First-principles data

Formula; System; Theory; Remark; Result
(111)-oriented CoSi2 with a bare surface ending in the atomic planes Si, Co, Si; "surface Si atom (bonded to 3 Co and 2 Si, and to O of the adsorbate; level with the adsorbate-free surface's top heavy atom) beside reacted EtCOOH (split into C3H5O (on Co and Si) and OH (on Si)), coverage = 0.91/nm2"; r²SCAN ΔSCF on r²SCAN+rVV10 geometries; "its lab check passed, but had no case like this; other products may be lower"; "Si 2p3/2 core-level binding energy relative to E_F (calibrated against one experimental peak) 99.67 eV; Si 2p3/2 BE shift from the substrate signal 0.29 eV; initial-state Si 2p3/2 chemical shift referenced to the substrate signal 0.14 eV; final-state (screening) contribution to the Si 2p3/2 binding energy shift from the substrate line 0.15 eV"
Si(100)-(2×1), with one H on each dimer atom; "surface Si atom (bonded to H and 3 Si; level with the surface's top heavy atom; one of 8 alike)"; r²SCAN ΔSCF on r²SCAN+rVV10 geometries; -; "Si 2p3/2 core ionization energy (vacuum-level reference, calibrated using one measured peak) 104.12 eV; Si 2p3/2 BE shift from the substrate signal 0.27 eV; initial-state Si 2p3/2 chemical shift referenced to the substrate signal 0.00 eV; final-state (screening) contribution to the Si 2p3/2 binding energy shift from the substrate line 0.27 eV"
amorphous SiO2 surface at a coverage of 4.1 OH per nm²; "Si atom (in SiH2; bonded to 2 H, and to 2 O of the surface) of the adsorbed product of the step O-H* + O-SiH2I* → (O)2SiH2* + HI (earlier: SiH2I2 binds at O-H and loses I as HI), coverage = 0.69/nm2"; r²SCAN ΔSCF on r²SCAN+rVV10 geometries; "its lab check passed, but had no case like this; one small patch, and a learned potential made the glass; the surface is metastable, as it has a lower form; the product may have lower forms"; "Si 2p3/2 core-level binding energy (CLBE, from the surface's pre-adsorption vacuum level, aligned to one measured peak) 108.22 eV; Si 2p3/2 BE shift from the substrate signal -0.64 eV; initial-state Si 2p3/2 chemical shift referenced to the substrate signal -0.80 eV; final-state (screening) contribution to the Si 2p3/2 binding energy shift from the substrate line 0.16 eV"
bare, unpassivated (110) RuAl; Si atom (bonded to O and 3 C) of intact adsorbed SiMe3(OH), coverage = 1.00/nm2; RPBE ΔSCF on r²SCAN+rVV10 geometries; "its lab check passed, but had no case like this; the hole is probably overscreened in this small cell"; Si 2p3/2 core-level binding energy relative to E_F (calibrated against one experimental peak) 101.42 eV
amorphous Al2O3 with 7.2 F per nm²; "Si atom (in F3Si; bonded to 3 F, and to O and F of the surface) of reacted SiF4 (split into F3Si (on Al, F and O) and F (on Al)), coverage 0.90 per nm²"; r²SCAN ΔSCF on r²SCAN+rVV10 geometries; "its lab check passed, but had no case like this; one small patch, and a learned potential made the glass; the surface is metastable, as it has a lower form; other products may be lower"; Si 2p3/2 core-level binding energy (CLBE, from the surface's pre-adsorption vacuum level, aligned to one measured peak) 110.98 eV
amorphous Si3N4 with 4.3 NH2 and 4.3 NH per nm²; "surface Si atom (bonded to 3 N, and to N of the adsorbate; 1.3 Å below the adsorbate-free surface's top heavy atom) beside intact adsorbed Zr(NMe2)4, coverage 0.86 per nm²"; PBEsol ΔSCF on r²SCAN+rVV10 geometries; "its lab check passed, but had no case like this; one small patch, and a learned potential made the glass; the surface is metastable, as it has a lower form; partly dissociated, with a bond stretched by over 18%; a bond of the surface opens"; "Si 2p3/2 core-level binding energy (CLBE, from the surface's pre-adsorption vacuum level, aligned to one measured peak) 105.75 eV; Si 2p3/2 BE shift from the substrate signal 0.64 eV"
bare C54-TiSi2(001); "surface Si atom (bonded to 4 Ti and 3 Si, and to Zn of the adsorbate; level with the adsorbate-free surface's top heavy atom; one of 2 alike) beside intact adsorbed ZnEt2, coverage 0.64 per nm²"; RPBE ΔSCF on r²SCAN+rVV10 geometries; "its lab check passed, but had no case like this; the thin slab distorts; the surface is metastable, as it has a lower form"; "Si 2p3/2 core-level binding energy relative to E_F (calibrated against one experimental peak) 99.06 eV; Si 2p3/2 BE shift from the substrate signal -0.01 eV"
bare Ru(0001); "Si atom (in CH3Cl2Si; bonded to C and 2 Cl, and to Ru of the surface) of reacted SiMeCl3 (split into CH3Cl2Si (on Ru) and Cl (on Ru)), coverage 0.99 per nm²"; RPBE ΔSCF on r²SCAN+rVV10 geometries; "its lab check passed, but had no case like this; other products may be lower"; Si 2p3/2 core-level binding energy relative to E_F (calibrated against one experimental peak) 100.82 eV
clean NiSi(010) (Pnma setting, b the shortest axis); "surface Si atom (bonded to 4 Ni, and to B of the adsorbate; 0.1 Å above the adsorbate-free surface's top heavy atom) beside reacted BCl3 (split into BCl2 (on Ni and Si) and Cl (on Si)), coverage = 0.89/nm2"; r²SCAN ΔSCF on r²SCAN+rVV10 geometries; "its lab check passed, but had no case like this; the thin slab distorts; the surface is metastable, as it has a lower form; other products may be lower"; "Si 2p3/2 core-level binding energy relative to E_F (calibrated against one experimental peak) 98.78 eV; Si 2p3/2 BE shift from the substrate signal -0.79 eV; initial-state Si 2p3/2 chemical shift referenced to the substrate signal -0.69 eV; final-state (screening) contribution to the Si 2p3/2 binding energy shift from the substrate line -0.10 eV"
Si0.5Ge0.5(100)-(2×1), with one H on each dimer atom; "surface Si atom (bonded to 2 Si and Ge, and to O of the adsorbate; 1.3 Å below the adsorbate-free surface's top heavy atom) beside adsorbed atomic O, coverage 0.82 per nm²"; r²SCAN ΔSCF on r²SCAN+rVV10 geometries; "one random arrangement of the alloy; a bond of the surface opens"; "Si 2p3/2 core-level binding energy (CLBE, from the surface's pre-adsorption vacuum level, aligned to one measured peak) 104.79 eV; Si 2p3/2 BE shift from the substrate signal 0.84 eV; initial-state Si 2p3/2 chemical shift referenced to the substrate signal 0.46 eV; final-state (screening) contribution to the Si 2p3/2 binding energy shift from the substrate line 0.38 eV"
adsorbate-free Co (0001) facet; "Si atom (in Cl2Si; bonded to 2 Cl, and to 2 Co of the surface) of reacted SiCl4 (split into Cl2Si (on Co) and 2 × Cl (on Co)), coverage = 1.19/nm2"; r²SCAN ΔSCF on r²SCAN+rVV10 geometries; "its lab check passed, but had no case like this; other products may be lower"; Si 2p3/2 core-level binding energy relative to E_F (calibrated against one experimental peak) 100.44 eV
adsorbate-free Rh (111) facet; Si atom (bonded to 3 N, and to 2 Rh of the surface) of intact adsorbed SiH(NMe2)3, coverage = 1.01/nm2; r²SCAN ΔSCF on r²SCAN+rVV10 geometries; "its lab check passed, but had no case like this; partly dissociated, with a bond stretched by over 18%; at best metastable, as a reacted form is lower"; Si 2p3/2 core-level binding energy relative to E_F (calibrated against one experimental peak) 100.35 eV
bare, unpassivated (110) NiAl; Si atom (bonded to 4 O, and to Ni of the surface) of intact adsorbed Si(OEt)4, coverage = 1.08/nm2; r²SCAN ΔSCF on r²SCAN+rVV10 geometries; "its lab check passed, but had no case like this; partly dissociated, with a bond stretched by over 18%"; Si 2p3/2 core-level binding energy relative to E_F (calibrated against one experimental peak) 101.70 eV